Calculated properties

1. AgNCO (P21/m), (001)-plane biaxial strain: +2%, cell clamped out of plane: GLLB-SC computed VBM–CBM gap 4.88 eV
2. SnIn2Si3O11 (P1): HSE06+D3(BJ) computed VBM–CBM gap 4.05 eV
3. Sc2AlN3 (C2/m): GW (G0W0 from PBE) computed VBM–CBM gap 1.31 eV
4. HgCN2 (P21/c), uniaxial strain ε = +1.2% along [001]: HSE06 computed VBM–CBM gap 3.23 eV
5. Y2La2GePTe2 (P2/m): PBEsol computed VBM–CBM gap 0.00 eV
6. CuPt2Mg3 (Cmmm): HSE06 computed VBM–CBM gap 0.00 eV
7. Sc3Co2Pd (P4/mmm): r2SCAN computed VBM–CBM gap 0.00 eV
8. InMg3Ni2Rh2 (Fmmm), (100)-plane biaxial strain: +3%, cell clamped out of plane: r2SCAN computed VBM–CBM gap 0.00 eV
9. InAg2BS4 (I-4): optB88-vdW computed VBM–CBM gap 1.00 eV
10. LaMg2Si2 (P4/mmm): HSE06 computed VBM–CBM gap 0.00 eV
11. La3Na3S3Te2Se (Cm): HISS computed VBM–CBM gap 2.83 eV
12. Ga3Au4 (I4/mmm), lattice fixed to that of Au4Al3: HSE06 computed VBM–CBM gap 0.00 eV